r²SCAN predicts that BaSr2TeSeS in P1 (m/n superlattice, m = 1, n = 1) has a ΔE<sub>f</sub> of -2.26 eV atom⁻¹. r²SCAN predicts that MnNbCo<sub>4</sub> in Pmma, no. 51 (2/2 superlattice) has a mean interatomic distance between manganese and its 16 nearest neighbouring atoms of 2.795 Å. PBEsol gives CoIrAl<sub>2</sub> in P4/mmm, no. 123 (2/2 superlattice) a degree of spin polarisation around E<sub>F</sub> of 11.31 % and a highest spin magnetic moment among all atomic sites of 0.255 μ_B. PBEsol predicts that VMoWSi<sub>3</sub>C<sub>6</sub> in P3m1, no. 156 (2/2 superlattice) has a cell volume per atom of 11.2 Å3/atom. PBEsol gives GaAlNi4Si2Ge4 in No. 1 (m/n superlattice, m = 1, n = 1) a ΔE<sub>f</sub> of -0.36 eV atom⁻¹. MACE-MPA-0 (machine-learned potential) predicts that Y2SnGe in Amm2 (3 + 3 superlattice) has a cell volume per atom of 25.4 Å3/atom. N12 gives Lu<sub>2</sub>MnNi<sub>2</sub> in Immm, no. 71 a D(E) averaged from about 0.4 eV below to about 0.4 eV above E<sub>F</sub> of 0.967 states/eV per atom, a degree of spin polarisation around E<sub>F</sub> of -21.61 % and a highest spin magnetic moment among all atomic sites of 2.589 μ_B. r2SCAN-L predicts that NbSe2 in R-3m (remark: doubtful: it includes the strain energy of another functional's geometry) has a ΔE<sub>f</sub> of -0.90 eV atom⁻¹.